Calculated properties

[DFT (r2SCAN)] Ba2NiAs2 (space group P63/mmc): formation energy = -0.85 eV/atom
[DFT (r2SCAN)] YMn2B2 (space group I4/mmm): shear modulus = 107 GPa, Young's modulus = 248 GPa
[DFT (r2SCAN)] Rb6Ti7Te14 (space group P-3): shear modulus = 18 GPa, Young's modulus = 44 GPa
[DFT (r2SCAN)] Mn3Co4Ge6 (space group Cmm2): density = 8.06 g/cm³, energy above competing phases = 118 meV/atom, cohesive energy = 4.07 eV/atom, states at Fermi level = 0.28 per eV per atom